[HSE12s] CuCo2NbTa2 in #139: electronic density of states near the Fermi level (within about 0.4 eV) = 0.754 states/eV per atom
[PBEsol] CdCu2GeSe2Te2 in #42, Ag_Cu, x_Ag = 25%: electronic density of states near the Fermi level (within about 0.4 eV) = 0.149 states/eV per atom
[r2SCAN] In4AuCu3AgPd3 in #156: electronic density of states near the Fermi level (within about 0.4 eV) = 0.311 states/eV per atom
[LDA] CrCo2Ga in Fm-3m: electronic density of states near the Fermi level (within about 0.4 eV) = 1.086 states/eV per atom, degree of spin polarisation around E_F = 72.93 %, largest on-site spin moment = 1.472 μB
[optB88-vdW] Nb5Te4 in I4/m: electronic density of states near the Fermi level (within about 0.4 eV) = 0.670 states/eV per atom
[r2SCAN] AgAu5Sb in #123: electronic density of states near the Fermi level (within about 0.4 eV) = 0.347 states/eV per atom
[HSE06] PtMg2Ca in #62, Vac_Ca^×, 32-atom host supercell: electronic density of states near the Fermi level (within about 0.4 eV) = 0.413 states/eV per atom
[HSE06] VTi2Ta3C6 in #2: electronic density of states near the Fermi level (within about 0.4 eV) = 0.274 states/eV per atom
[PBEsol] Ta2FeBa3O9 in #164: electronic density of states near the Fermi level (within about 0.4 eV) = 0.198 states/eV per atom, degree of spin polarisation around E_F = -99.96 %, largest on-site spin moment = 3.558 μB
[r2SCAN+rVV10] TaIrSi in Pnma, Pb substituting for Ta, 1 in 8: electronic density of states near the Fermi level (within about 0.4 eV) = 0.348 states/eV per atom
[PBEsol] gamma-TiAl in P4/mmm, Cu substituting for Al, 1 in 16: electronic density of states near the Fermi level (within about 0.4 eV) = 0.915 states/eV per atom
[SG4] InPd5Se in #123, Sc_In, substitution level 1/4: electronic density of states near the Fermi level (within about 0.4 eV) = 0.422 states/eV per atom
[v2-sregTM] Ba3SbO6 in R-3: electronic density of states near the Fermi level (within about 0.4 eV) = 0.807 states/eV per atom
[HSE06] ordered CrW0.5Mo0.5N2 in #156: electronic density of states near the Fermi level (within about 0.4 eV) = 0.379 states/eV per atom
[HSE06] Pd6SnBi2 in Cm, As substituting for Sn, 1 in 4: electronic density of states near the Fermi level (within about 0.4 eV) = 0.266 states/eV per atom
[PBEsol] AgRuY2C in #123: electronic density of states near the Fermi level (within about 0.4 eV) = 0.459 states/eV per atom
[PBEsol] LaY4Al5 in P4/mmm, neutral Y vacancy (site 2 of 2), 40-atom cell: electronic density of states near the Fermi level (within about 0.4 eV) = 0.570 states/eV per atom
[rVV10] ordered HfS0.6SeTe0.4 in #156: electronic density of states near the Fermi level (within about 0.4 eV) = 0.250 states/eV per atom
[HSE12s] Zr6C2N in P-31m, Ti substituting for Zr, 1 in 18 (remark: doubtful: the cells may differ in a second way, such as a distortion that only some of them made, so their differences needn't come from the stated change): electronic density of states near the Fermi level (within about 0.4 eV) = 0.574 states/eV per atom
[r2SCAN+D3(BJ)-ATM] YScAuAg in F-43m, neutral Sc-on-Au antisite, 32-atom cell: electronic density of states near the Fermi level (within about 0.4 eV) = 0.839 states/eV per atom
[PBEsol] Ba3ScTi2O9 in P-3m1, Sn substituting for Ti, 1 in 4: electronic density of states near the Fermi level (within about 0.4 eV) = 0.569 states/eV per atom, degree of spin polarisation around E_F = -14.15 %, total spin moment m_s of the cell = 1.12 μB, largest on-site spin moment = 0.129 μB
[PBEsol] ZnCuNiZr in #216, Pt_Ni, substitution level 1/8: electronic density of states near the Fermi level (within about 0.4 eV) = 0.671 states/eV per atom
[LDA] Al4AuRu3 in #47: electronic density of states near the Fermi level (within about 0.4 eV) = 0.294 states/eV per atom
[vdW-DF2] La2Pd4ZnAl3 in C222: electronic density of states near the Fermi level (within about 0.4 eV) = 0.687 states/eV per atom